crystal  case  functional  remark  integrated IR absorption intensity per cell, polarised along the surface normal [km/mol]
hydroxylated (101) face of α-cristobalite SiO2 with 4.9 OH nm⁻² present as single silanols  band of the symmetric C-H stretch of CH3 bonded to Hf (one mode per cell) at the reacting site after the step O-H* + Hf(MeCp)2Me(OMe) → O-Hf(MeCp)Me(OMe)* + MeCpH, in-plane cell area of 1.6 nm²  rev-vdW-DF2  not checked against measurements; the product may have lower forms  0.1
Si(001)-(2×1) surface terminated with hydrogen except at the reaction site  band of the rock of GeH3 bonded to Ge (2 modes per cell) at the reacting site after the step Ge2H6(g) → Ge2H5* + H* (at the two atoms of one dimer (bare Ge and bare Ge)), in-plane cell area of 2.4 nm²  r2SCAN+rVV10  not checked against measurements; the product may have lower forms  7.5
β-Si3N4(0001) functionalized with NH2 at 6.0/nm² and NH at 6.0/nm²  band of the Si-C stretch of CH3 bonded to Si (the lower in wavenumber of 2 such; one mode per cell) at the reacting site after the step N-H* + SiMe2(NMe2)2 → N-SiMe(NMe2)2* + CH4, in-plane cell area of 1.5 nm²  rev-vdW-DF2  not checked against measurements; the product may have lower forms  3.2
hydroxylated monoclinic HfO2(-111), with 2.3 terminal OH and 2.3 bridging OH per nm²  band of the O-H stretch of hydrogen-bonded OH bonded to two Hf (the lower in wavenumber of 2 such; one mode per cell) at the reacting site before the step O-H* + O-MoO2Cl* → (O)2MoO2* + HCl (earlier: MoO2Cl2 binds at O-H and loses Cl as HCl), 1.3 nm² cell  rev-vdW-DF2  not checked against measurements; other bonds also changed, which the equation doesn't show  21
amorphous InGaZnO4 with 6.9 OH per nm²  band of the bend of OH bonded to Ga and In (one mode per cell) at the reacting site before the step O-HfCl3* + H2O → O-HfCl2(OH)* + HCl (earlier: HfCl4 binds at O-H and loses Cl as HCl), 1.2 nm² cell  DFT (PBEsol)  not checked against measurements; one small patch, and a learned potential made the glass; other bonds also changed, which the equation doesn't show  7.0